Within HSE06 hybrid DFT, N at a substitutional site neighboring P at a substitutional site in germanium-I (lowest-energy structure taken separately for each charge) is found to have a change in defect formation energy at -1.5% volumetric strain under hydrostatic deformation, charge state 0 of -166 meV, a change in defect formation energy at +1.5% volumetric strain under hydrostatic deformation, charge state 0 of 156 meV, a change in defect formation energy at -2% biaxial strain in the (001) plane, most favorable orientation, charge state 0 of -320 meV, a change in defect formation energy at +2% biaxial strain in the (001) plane, most favorable orientation, charge state 0 of 244 meV, a change in defect formation energy at -1% strain under uniaxial stress along [110] for charge state 0, most favorable orientation of -150 meV and a change in defect formation energy at +1% strain under uniaxial stress along [110] for charge state 0, most favorable orientation of -15 meV.
A Cu vacancy neighboring H at an interstitial site in cuprite (dicopper oxide) (lowest-energy structure taken separately for each charge) was studied in HSE06 hybrid DFT (remark: not checked against measurements), where its change in defect formation energy at -1.5% volumetric strain under hydrostatic deformation, charge state 0 equals -144 meV, its change in defect formation energy at +1.5% volumetric strain under hydrostatic deformation, charge state 0 equals 93 meV, its change in defect formation energy at -2% biaxial strain in the (001) plane, most favorable orientation, charge state 0 equals -48 meV, its change in defect formation energy at +2% biaxial strain in the (001) plane, most favorable orientation, charge state 0 equals 44 meV, its change in defect formation energy at -1% strain under uniaxial stress along [110] for charge state 0, most favorable orientation equals -16 meV and its change in defect formation energy at +1% strain under uniaxial stress along [110] for charge state 0, most favorable orientation equals 0 meV.
A Mg vacancy neighboring an O vacancy in cubic MgO (magnesia) (Fm$\bar{3}$m) (lowest-energy structure taken separately for each charge) was studied in HSE06 hybrid DFT (remark: the supercell may bias an open shell's anisotropy; not checked against measurements), where its change in defect formation energy at -1.5% volumetric strain under hydrostatic deformation, charge state -1, Fermi level at the VBM equals 49 meV, its change in defect formation energy at +1.5% volumetric strain under hydrostatic deformation, charge state -1, Fermi level at the VBM equals -58 meV, its formation energy relative to the unstrained crystal at -2% biaxial strain in the (001) plane, most stable orientation, defect charge -1, Fermi energy at the valence band edge equals -34 meV, its formation energy relative to the unstrained crystal at +2% biaxial strain in the (001) plane, most stable orientation, defect charge -1, Fermi energy at the valence band edge equals -229 meV, its formation energy at -1% strain under [110] uniaxial stress relative to the unstrained crystal, charge state -1, energetically most favourable orientation, Fermi level at the valence band maximum equals -22 meV and its formation energy at +1% strain under [110] uniaxial stress relative to the unstrained crystal, charge state -1, energetically most favourable orientation, Fermi level at the valence band maximum equals -89 meV.
C on N's site in BN (F-43m) (in its lowest form at each charge) was studied in HSE06 hybrid DFT (remark: not checked against measurements), where its change in defect formation energy at -1.5% volumetric strain under hydrostatic deformation, charge state 0 equals 82 meV, its change in defect formation energy at +1.5% volumetric strain under hydrostatic deformation, charge state 0 equals -82 meV, its change in defect formation energy at -2% biaxial strain in the (001) plane, most favorable orientation, charge state 0 equals 102 meV, its change in defect formation energy at +2% biaxial strain in the (001) plane, most favorable orientation, charge state 0 equals -208 meV, its change in defect formation energy at -1% strain under uniaxial stress along [110] for charge state 0, most favorable orientation equals 19 meV and its change in defect formation energy at +1% strain under uniaxial stress along [110] for charge state 0, most favorable orientation equals -54 meV.
Within HSE06 hybrid DFT, interstitial O in HfZrO4 (Pc) (an ordered alloy, in its lowest form at each charge) (remark: not checked against measurements) is found to have a change in defect formation energy at -1.5% volumetric strain under hydrostatic deformation, charge state 0 of 130 meV, a change in defect formation energy at +1.5% volumetric strain under hydrostatic deformation, charge state 0 of -131 meV, a change in defect formation energy at -2% biaxial strain in the (001) plane for charge state 0 of 70 meV, a change in defect formation energy at +2% biaxial strain in the (001) plane for charge state 0 of -73 meV, a formation energy change ΔE$_{form}$ of the defect in charge state 0 (uniaxial stress ∥ [100], -1% strain) of 19 meV and a formation energy change ΔE$_{form}$ of the defect in charge state 0 (uniaxial stress ∥ [100], +1% strain) of -18 meV.
Within HSE06 hybrid DFT, Y-site Si neighboring H at an interstitial site in cubic yttrium(III) oxide (Ia$\bar{3}$) (lowest-energy structure taken separately for each charge) (remark: not checked against measurements) is found to have a change in defect formation energy at -1.5% volumetric strain under hydrostatic deformation, charge state +2, Fermi level at the VBM of -126 meV, a change in defect formation energy at +1.5% volumetric strain under hydrostatic deformation, charge state +2, Fermi level at the VBM of 108 meV, a formation energy relative to the unstrained crystal at -2% biaxial strain in the (001) plane, most stable orientation, defect charge +2, Fermi energy at the valence band edge of -205 meV, a formation energy relative to the unstrained crystal at +2% biaxial strain in the (001) plane, most stable orientation, defect charge +2, Fermi energy at the valence band edge of 139 meV, a formation energy at -1% strain under [110] uniaxial stress relative to the unstrained crystal, charge state +2, energetically most favourable orientation, Fermi level at the valence band maximum of -58 meV and a formation energy at +1% strain under [110] uniaxial stress relative to the unstrained crystal, charge state +2, energetically most favourable orientation, Fermi level at the valence band maximum of 14 meV.
Ga-site Cr in monoclinic gallia (lowest-energy structure taken separately for each charge) was studied in HSE06 hybrid DFT (remark: the supercell may bias an open shell's anisotropy; not checked against measurements), where its change in defect formation energy at -1.5% volumetric strain under hydrostatic deformation, charge state +2, Fermi level at the VBM equals 22 meV, its change in defect formation energy at +1.5% volumetric strain under hydrostatic deformation, charge state +2, Fermi level at the VBM equals -27 meV, its E$_{form}$(ε$_{biax}$ = -2%) − E$_{form}$(ε$_{biax}$ = 0), (001) plane, q = +2, E$_F$ = E$_V$ equals 9 meV, its E$_{form}$(ε$_{biax}$ = +2%) − E$_{form}$(ε$_{biax}$ = 0), (001) plane, q = +2, E$_F$ = E$_V$ equals 136 meV, its ΔE$_f$ (q = +2, E$_F$ = E$_{VBM}$) at -1% strain under uniaxial stress along [100] equals 1 meV and its ΔE$_f$ (q = +2, E$_F$ = E$_{VBM}$) at +1% strain under uniaxial stress along [100] equals -3 meV.
Within HSE06 hybrid DFT, Al at a substitutional site neighboring H at an interstitial site in cubic diamond (carbon) (lowest-energy structure taken separately for each charge) is found to have a change in defect formation energy at -1.5% volumetric strain under hydrostatic deformation, charge state 0 of 538 meV, a change in defect formation energy at +1.5% volumetric strain under hydrostatic deformation, charge state 0 of -528 meV, a change in defect formation energy at -2% biaxial strain in the (001) plane, most favorable orientation, charge state 0 of 1141 meV, a change in defect formation energy at +2% biaxial strain in the (001) plane, most favorable orientation, charge state 0 of -1303 meV, a change in defect formation energy at -1% strain under uniaxial stress along [110] for charge state 0, most favorable orientation of 198 meV and a change in defect formation energy at +1% strain under uniaxial stress along [110] for charge state 0, most favorable orientation of -366 meV.
A vacancy of Hf next to interstitial Li in monoclinic HfO2 (P21/c) (in its lowest form at each charge) was studied in HSE06 hybrid DFT (remark: not checked against measurements), where its change in defect formation energy at -1.5% volumetric strain under hydrostatic deformation, charge state -1, Fermi level at the VBM equals 43 meV, its change in defect formation energy at +1.5% volumetric strain under hydrostatic deformation, charge state -1, Fermi level at the VBM equals -10 meV, its E$_{form}$(ε$_{biax}$ = -2%) − E$_{form}$(ε$_{biax}$ = 0), (001) plane, q = -1, E$_F$ = E$_V$ equals 12 meV, its E$_{form}$(ε$_{biax}$ = +2%) − E$_{form}$(ε$_{biax}$ = 0), (001) plane, q = -1, E$_F$ = E$_V$ equals -121 meV, its ΔE$_f$ (q = -1, E$_F$ = E$_{VBM}$) at -1% strain under uniaxial stress along [100] equals 83 meV and its ΔE$_f$ (q = -1, E$_F$ = E$_{VBM}$) at +1% strain under uniaxial stress along [100] equals -83 meV.
Cd on Si's site in alpha-quartz SiO2 (P3221) (in its lowest form at each charge) was studied in HSE06 hybrid DFT (remark: not checked against measurements), where its change in defect formation energy at -1.5% volumetric strain under hydrostatic deformation, charge state -2, Fermi level at the VBM equals 71 meV, its change in defect formation energy at +1.5% volumetric strain under hydrostatic deformation, charge state -2, Fermi level at the VBM equals -75 meV, its E$_{form}$(ε$_{biax}$ = -2%) − E$_{form}$(ε$_{biax}$ = 0), (001) plane, q = -2, E$_F$ = E$_V$ equals 206 meV, its E$_{form}$(ε$_{biax}$ = +2%) − E$_{form}$(ε$_{biax}$ = 0), (001) plane, q = -2, E$_F$ = E$_V$ equals -270 meV, its formation energy at -1% strain under [100] uniaxial stress relative to the unstrained crystal, charge state -2, energetically most favourable orientation, Fermi level at the valence band maximum equals 2 meV and its formation energy at +1% strain under [100] uniaxial stress relative to the unstrained crystal, charge state -2, energetically most favourable orientation, Fermi level at the valence band maximum equals -107 meV.
Ni at a substitutional site in hcp cobalt metal was studied in RPBE (remark: this method missed its lab check), where its formation energy relative to the unstrained crystal at -1.5% hydrostatic volume strain equals 1 meV, its formation energy relative to the unstrained crystal at +1.5% hydrostatic volume strain equals -1 meV, its ΔE$_f$ at -2% biaxial strain in the (001) plane equals 7 meV, its ΔE$_f$ at +2% biaxial strain in the (001) plane equals -11 meV, its ΔE^f (σ ∥ [100], ε = -1%) equals 2 meV and its ΔE^f (σ ∥ [100], ε = +1%) equals -1 meV.
Interstitial W in wurtzite GaN (P63mc) (in its lowest form at each charge) was studied in HSE06 hybrid DFT (remark: not checked against measurements), where its change in defect formation energy at -1.5% volumetric strain under hydrostatic deformation, charge state +4, Fermi level at the VBM equals 420 meV, its change in defect formation energy at +1.5% volumetric strain under hydrostatic deformation, charge state +4, Fermi level at the VBM equals -411 meV, its E$_{form}$(ε$_{biax}$ = -2%) − E$_{form}$(ε$_{biax}$ = 0), (001) plane, q = +4, E$_F$ = E$_V$ equals 1196 meV, its E$_{form}$(ε$_{biax}$ = +2%) − E$_{form}$(ε$_{biax}$ = 0), (001) plane, q = +4, E$_F$ = E$_V$ equals -644 meV, its formation energy at -1% strain under [100] uniaxial stress relative to the unstrained crystal, charge state +4, energetically most favourable orientation, Fermi level at the valence band maximum equals 344 meV and its formation energy at +1% strain under [100] uniaxial stress relative to the unstrained crystal, charge state +4, energetically most favourable orientation, Fermi level at the valence band maximum equals -72 meV.